Calculated properties

Al1 In2 Zr3 (space group P4/mmm), (110) facet, 4.4 Å thick by r2SCAN+SOC (remark: doubtful: it includes the strain energy of another functional's geometry) => surface energy 1.45 J/m²
Ag2 Cu5 (space group I4/mmm), (100) facet, 6.9 Å thick by EAM (force field) => surface energy 1.27 J/m²
Pt3AgCu8 (space group C2/m), (001) surface, 12.8 Å film by EAM (force field) (remark: doubtful: the cells may differ in a second way, such as a distortion that only some of them made, so their differences needn't come from the stated change) => surface energy 1.88 J/m²
Ag1 Cu1 In1 Mg1 (space group F-43m), (110) facet, 6.9 Å thick by HSE06 (remark: doubtful: it includes the strain energy of another functional's geometry) => surface energy 0.79 J/m²
Mo1 Ta1 W2 (space group F-43m), (110) facet, 11.2 Å thick by PET-OMat-S (machine-learned potential) => surface energy 2.98 J/m²
MoMn2B4 (space group Immm), (100) surface, 6.0 Å film by BEEF-vdW (remark: doubtful: it includes the strain energy of another functional's geometry) => surface energy 3.11 J/m²
CuAl4 (space group R-3m), (10-11) surface, 12.1 Å film by r2SCAN+D3(BJ) => surface energy 1.34 J/m²
Au1 Cu2 Sn4 (space group R-3m), (10-11) facet, 11.2 Å thick by r2SCAN => surface energy 0.61 J/m²
Ag1 O2 Tl1 (space group R-3m), (10-10) facet, 9.9 Å thick by PBEsol => surface energy 0.89 J/m²
Ga1 Pt1 Si1 (space group P4/nmm), (100) facet, 10.2 Å thick by MACE-MPA-0 (machine-learned potential) => surface energy 0.91 J/m²
Ca2NiCuSn4 (space group Amm2), (010) surface, 8.7 Å film by PBEsol => surface energy 0.78 J/m²
Au2 Zn3 (space group Fdd2), (100) facet, 6.9 Å thick by AM05 (remark: doubtful: it includes the strain energy of another functional's geometry) => surface energy 1.20 J/m²
Co1 P2 Ru1 (space group P21/m), (001) facet, 5.8 Å thick by HSE06 (remark: doubtful: it includes the strain energy of another functional's geometry) => surface energy 1.91 J/m²
Al5 Cu1 (space group P4/mmm), (101) facet, 5.4 Å thick by r2SCAN => surface energy 1.11 J/m²
Cu1 La1 Pd1 Sn2 (space group P21/m), (010) facet, 11.1 Å thick by r2SCAN+SOC (remark: doubtful: it includes the strain energy of another functional's geometry) => surface energy 1.05 J/m²
Ba3 La1 S4 (space group P2/c), (110) facet, 11.1 Å thick by HISS (remark: doubtful: it includes the strain energy of another functional's geometry) => surface energy 0.60 J/m²